Compound, Space group, System, Theory, Remark, Result
Mg₂GeSi, "Amm2, #38", -, HSE06 hybrid DFT, doubtful: it includes the strain energy of another functional's geometry, enthalpy of formation -0.03 eV/atom
Zr₂V₃Ir, "R3̄m, #166", -, GGA-PBEsol, -, "lowest zone-centre optic mode frequency (negative when imaginary) 147.7 1/cm; ρab (phonon-limited, 300 K) 24.87 μΩ cm; 300 K lattice-scattering resistivity along c 22.49 μΩ cm; electron-phonon coupling strength λ 0.231; electronic mean free path ℓ at 300 K 8.680 nm"
Sr₂Zn₃CdO₆, "C2, #5", -, TASK, -, me* 0.33 m₀
Cd4As3P5, P2, -, DFT-LDA, -, "hole effective mass mh* harmonically averaged over directions 0.190 m₀; G_VRH 27.54 GPa; Hill-averaged Young's modulus 71.01 GPa; highest phonon frequency at q = 0 for the cell used in the calculation 440.2 1/cm; E_mix (ref. CdAs₂ and CdP₂, both I4122) 16.55 meV/atom; VRH Poisson's ratio 0.289"
Ga2Al2N3P, P3m1, -0.8% biaxial strain in the (0001) plane, r2SCAN meta-GGA, -, lowest zone-centre optic mode frequency (negative when imaginary) 78.52 1/cm
CaLaAg4, Imm2, -, GGA-PBEsol, -, lowest zone-centre optic mode frequency (negative when imaginary) 59.74 1/cm
CoPtB₂, "Amm2, #38", lattice fixed to that of CoNiB₂, GGA-PBEsol, -, theoretical band gap 0.00 eV
TiIr, Cmmm, -0.75% biaxial strain in the (001) plane, PBEsol+DMFT, -, largest paramagnetic-state d-shell local moment at long times 0.091 Bohr magnetons; largest instantaneous d-shell moment m_inst 1.568 Bohr magnetons; quasi-particle mass in units of the bare band mass 1.113